Simulation summary

At the HSE06 + SOC level, electron carriers in GeYZn (P63/mmc) shows a Seebeck coefficient at 300 K (doping 1e+18 per cm³) of -8 μV/K, a Seebeck coefficient at 300 K (doping 1e+19 per cm³) of -8 μV/K, a Seebeck coefficient at 300 K (doping 1e+20 per cm³) of -8 μV/K and a Seebeck coefficient at 300 K (doping 1e+21 per cm³) of -6 μV/K.
At the r²SCAN + SOC level, free holes in α-gold monoselenide (C2/m) (remark: The undoped crystal's own electrons and holes change the coefficient by 10 μV/K or more up to 10²¹ per cm³ at 300 K, up to 10²¹ at 600 K and up to 10²¹ at 900 K, and the second set's often at heavier doping and lower temperature too. Those values, of which some even have their sign reversed, hang on the overlap, and on giving electrons and holes the same relaxation time. r2SCAN can close a real gap. HSE06 gives these bands no gap) shows a Seebeck coefficient at 300 K (doping 1e+18 per cm³) of -4 μV/K and a Seebeck coefficient at 300 K (doping 1e+19 per cm³) of -4 μV/K.
At the HSE06 + SOC level, electron carriers in GaIrMgTi (F-43m) shows a Seebeck coefficient at 300 K (doping 1e+18 per cm³) of -682 μV/K, a Seebeck coefficient at 300 K (doping 1e+19 per cm³) of -484 μV/K, a Seebeck coefficient at 300 K (doping 1e+20 per cm³) of -289 μV/K and a Seebeck coefficient at 300 K (doping 1e+21 per cm³) of -123 μV/K.
According to HSE06 + SOC, electron carriers in half-Heusler RuSbV has a Seebeck coefficient at 300 K (doping 1e+18 per cm³) of -633 μV/K, a Seebeck coefficient at 300 K (doping 1e+19 per cm³) of -435 μV/K, a Seebeck coefficient at 300 K (doping 1e+20 per cm³) of -242 μV/K and a Seebeck coefficient at 300 K (doping 1e+21 per cm³) of -91 μV/K.
According to HSE06 + SOC, free holes in ordered Hg0.5Cd0.5Se (P3m1) has a Seebeck coefficient at 300 K (doping 1e+18 per cm³) of 460 μV/K, a Seebeck coefficient at 300 K (doping 1e+19 per cm³) of 274 μV/K, a Seebeck coefficient at 300 K (doping 1e+20 per cm³) of 125 μV/K and a Seebeck coefficient at 300 K (doping 1e+21 per cm³) of 38 μV/K.
According to r²SCAN + SOC, electrons in La3CuSiS7 (P63) has a Seebeck coefficient at 300 K (doping 1e+21 per cm³) of -17 μV/K.
At the r²SCAN + SOC level, free holes in β-molybdenum(IV) telluride (remark: The undoped crystal's own electrons and holes change the coefficient by 10 μV/K or more up to 10²⁰ per cm³ at 300 K, up to 10²¹ at 600 K and up to 10²¹ at 900 K, and the second set's often at heavier doping and lower temperature too. Those values, of which some even have their sign reversed, hang on the overlap, and on giving electrons and holes the same relaxation time. r2SCAN can close a real gap) shows a Seebeck coefficient at 300 K (doping 1e+20 per cm³) of 4 μV/K.
According to HSE06 + SOC, electrons in Ag2SeO3 (P21/c) has a Seebeck coefficient at 300 K (doping 1e+21 per cm³) of -28 μV/K.
According to r²SCAN + SOC, electron carriers in Ba2Se4Ti (P21/m) has a Seebeck coefficient at 300 K (doping 1e+21 per cm³) of -49 μV/K.
At the HSE06 + SOC level, free holes in Ag2CuS4Sb (I-42m) shows a Seebeck coefficient at 300 K (doping 1e+18 per cm³) of 530 μV/K, a Seebeck coefficient at 300 K (doping 1e+19 per cm³) of 334 μV/K, a Seebeck coefficient at 300 K (doping 1e+20 per cm³) of 155 μV/K and a Seebeck coefficient at 300 K (doping 1e+21 per cm³) of 57 μV/K.
At the HSE06 + SOC level, electron carriers in sulfur(VI) oxide (P21/c) shows a Seebeck coefficient at 300 K (doping 1e+21 per cm³) of -23 μV/K.
At the r²SCAN + SOC level, free holes in Ba2LaS5Sn (Cmc21) (remark: The undoped crystal's own electrons and holes change the coefficient by 10 μV/K or more up to 10²¹ per cm³ at 300 K, up to 10²¹ at 600 K and up to 10²¹ at 900 K, and the second set's often at heavier doping and lower temperature too. Those values, of which some even have their sign reversed, hang on the overlap, and on giving electrons and holes the same relaxation time. r2SCAN can close a real gap. HSE06 gives these bands no gap) shows a Seebeck coefficient at 300 K (doping 1e+19 per cm³) of 2 μV/K and a Seebeck coefficient at 300 K (doping 1e+20 per cm³) of 2 μV/K.
According to HSE06 + SOC, electrons in Zr3AlC2 MAX phase (P63/mmc) has a Seebeck coefficient at 300 K (doping 1e+18 per cm³) of 4 μV/K, a Seebeck coefficient at 300 K (doping 1e+19 per cm³) of 4 μV/K, a Seebeck coefficient at 300 K (doping 1e+20 per cm³) of 4 μV/K and a Seebeck coefficient at 300 K (doping 1e+21 per cm³) of 4 μV/K.
At the HSE06 + SOC level, electron carriers in C11H9CuIN3O (P-1) shows a Seebeck coefficient at 300 K (doping 1e+21 per cm³) of -72 μV/K.
According to r²SCAN + SOC, free holes in N5NaTa3 (Cmcm) (remark: The undoped crystal's own electrons and holes change the coefficient by 10 μV/K or more up to 10²¹ per cm³ at 300 K, up to 10²¹ at 600 K and up to 10²¹ at 900 K, and the second set's often at heavier doping and lower temperature too. Those values hang on the overlap, and on giving electrons and holes the same relaxation time. r2SCAN can close a real gap. HSE06 gives these bands no gap) has a Seebeck coefficient at 300 K (doping 1e+20 per cm³) of 5 μV/K.
At the r²SCAN + SOC level, electron carriers in ordered Bi2Te1.5S1.5 (R3m) (remark: The undoped crystal's own electrons and holes change the coefficient by 10 μV/K or more up to 10¹⁹ per cm³ at 300 K, up to 10²⁰ at 600 K and up to 10²⁰ at 900 K, and the second set's often at heavier doping and lower temperature too. Those values, of which some even have their sign reversed, hang on the gap, and on giving electrons and holes the same relaxation time. r2SCAN usually makes a gap too narrow. HSE06 gives these bands a gap of 0.03 eV) shows a Seebeck coefficient at 300 K (doping 1e+18 per cm³) of 2 μV/K.
At the HSE06 + SOC level, holes in ThCr2B6 (Immm) shows a Seebeck coefficient at 300 K (doping 1e+18 per cm³) of 4 μV/K, a Seebeck coefficient at 300 K (doping 1e+19 per cm³) of 4 μV/K, a Seebeck coefficient at 300 K (doping 1e+20 per cm³) of 4 μV/K and a Seebeck coefficient at 300 K (doping 1e+21 per cm³) of 4 μV/K.
At the HSE06 + SOC level, free holes in CdCu2S2Se2Sn (Fmm2) shows a Seebeck coefficient at 300 K (doping 1e+18 per cm³) of 499 μV/K, a Seebeck coefficient at 300 K (doping 1e+19 per cm³) of 309 μV/K, a Seebeck coefficient at 300 K (doping 1e+20 per cm³) of 156 μV/K and a Seebeck coefficient at 300 K (doping 1e+21 per cm³) of 62 μV/K.
At the r²SCAN + SOC level, free holes in LaO9Ta3 (P21/m) shows a Seebeck coefficient at 300 K (doping 1e+21 per cm³) of 174 μV/K.
At the r²SCAN + SOC level, free holes in Ba3N2Sb2Sr3 (P63/mmc) (remark: The undoped crystal's own electrons and holes change the coefficient by 10 μV/K or more up to 10¹⁸ per cm³ at 900 K, and the second set's often at heavier doping and lower temperature too. Those values hang on the gap, and on giving electrons and holes the same relaxation time. r2SCAN usually makes a gap too narrow. HSE06 gives these bands a gap of 1.25 eV) shows a Seebeck coefficient at 300 K (doping 1e+21 per cm³) of 45 μV/K.
At the r²SCAN + SOC level, electrons in SnB4O7 (Pmn21) shows a Seebeck coefficient at 300 K (doping 1e+21 per cm³) of -16 μV/K.
According to r²SCAN + SOC, holes in TiP2 (Pnma) (remark: The undoped crystal's own electrons and holes change the coefficient by 10 μV/K or more up to 10²¹ per cm³ at 300 K, up to 10²¹ at 600 K and up to 10²¹ at 900 K, and the second set's often at heavier doping and lower temperature too. Those values, of which some even have their sign reversed, hang on the overlap, and on giving electrons and holes the same relaxation time. r2SCAN can close a real gap) has a Seebeck coefficient at 300 K (doping 1e+20 per cm³) of -4 μV/K and a Seebeck coefficient at 300 K (doping 1e+21 per cm³) of -4 μV/K.
According to r²SCAN + SOC, electron carriers in CuGe4Hf2 (Cmcm) (remark: The undoped crystal's own electrons and holes change the coefficient by 10 μV/K or more up to 10²⁰ per cm³ at 300 K, up to 10²¹ at 600 K and up to 10²¹ at 900 K, and the second set's often at heavier doping and lower temperature too. Those values, of which some even have their sign reversed, hang on the overlap, and on giving electrons and holes the same relaxation time) has a Seebeck coefficient at 300 K (doping 1e+18 per cm³) of 6 μV/K and a Seebeck coefficient at 300 K (doping 1e+19 per cm³) of 6 μV/K.
At the HSE06 + SOC level, free holes in Lu3O6Sc (R-3) shows a Seebeck coefficient at 300 K (doping 1e+18 per cm³) of 726 μV/K, a Seebeck coefficient at 300 K (doping 1e+19 per cm³) of 528 μV/K, a Seebeck coefficient at 300 K (doping 1e+20 per cm³) of 334 μV/K and a Seebeck coefficient at 300 K (doping 1e+21 per cm³) of 161 μV/K.
According to HSE06 + SOC, electron carriers in CuLa3Se7Si (P63) has a Seebeck coefficient at 300 K (doping 1e+21 per cm³) of -17 μV/K.
At the HSE06 + SOC level, free holes in Lu2O6Sr3 (I4/mmm) shows a Seebeck coefficient at 300 K (doping 1e+19 per cm³) of 450 μV/K, a Seebeck coefficient at 300 K (doping 1e+20 per cm³) of 256 μV/K and a Seebeck coefficient at 300 K (doping 1e+21 per cm³) of 109 μV/K.
At the HSE06 + SOC level, free holes in O8Se2SrTl2 (R-3m) shows a Seebeck coefficient at 300 K (doping 1e+18 per cm³) of 768 μV/K, a Seebeck coefficient at 300 K (doping 1e+19 per cm³) of 569 μV/K, a Seebeck coefficient at 300 K (doping 1e+20 per cm³) of 372 μV/K and a Seebeck coefficient at 300 K (doping 1e+21 per cm³) of 182 μV/K.
At the HSE06 level, electron carriers in CsS2Tb (P63/mmc) shows a Seebeck coefficient at 300 K (doping 1e+21 per cm³) of -36 μV/K.
According to r²SCAN + SOC, electron carriers in beta-ditin pyrophosphate has a Seebeck coefficient at 300 K (doping 1e+21 per cm³) of 5 μV/K.
According to r²SCAN + SOC, free holes in AgLi2Sn2 (I41/amd) (remark: The undoped crystal's own electrons and holes change the coefficient by 10 μV/K or more up to 10²¹ per cm³ at 300 K, up to 10²¹ at 600 K and up to 10²¹ at 900 K, and the second set's often at heavier doping and lower temperature too. Those values hang on the overlap, and on giving electrons and holes the same relaxation time. r2SCAN can close a real gap) has a Seebeck coefficient at 300 K (doping 1e+18 per cm³) of 6 μV/K and a Seebeck coefficient at 300 K (doping 1e+19 per cm³) of 6 μV/K.
According to HSE06 + SOC, electron carriers in gamma-tricalcium orthophosphate has a Seebeck coefficient at 300 K (doping 1e+18 per cm³) of -421 μV/K, a Seebeck coefficient at 300 K (doping 1e+19 per cm³) of -233 μV/K, a Seebeck coefficient at 300 K (doping 1e+20 per cm³) of -121 μV/K and a Seebeck coefficient at 300 K (doping 1e+21 per cm³) of -59 μV/K.
According to r²SCAN + SOC, free holes in LaNb7O19 (P321) has a Seebeck coefficient at 300 K (doping 1e+18 per cm³) of 591 μV/K, a Seebeck coefficient at 300 K (doping 1e+19 per cm³) of 395 μV/K, a Seebeck coefficient at 300 K (doping 1e+20 per cm³) of 210 μV/K and a Seebeck coefficient at 300 K (doping 1e+21 per cm³) of 15 μV/K.